Computed values

1. Ge(111), with one H on each top Ge atom, etch step (*Ge)GeHF2 → *GeF + GeHF(g) (GeHF leaving), 1.25 nm² cell: HSE06-D3(BJ)//r2SCAN+rVV10 (remark: its k-points omit Γ, so the gap may be too wide) theoretical gap of the thin slab with its surface states (before the step) 1.82 eV, highest occupied level of the slab (before the step, relative to vacuum) -5.26 eV, lowest unoccupied level of the slab (before the step, relative to vacuum) -3.44 eV, theoretical gap of the thin slab with its surface states (after the step, with any gaseous product gone) 1.81 eV, highest occupied level of the slab (after the step, with any gaseous product gone, relative to vacuum) -5.17 eV, lowest unoccupied level of the slab (after the step, with any gaseous product gone, relative to vacuum) -3.36 eV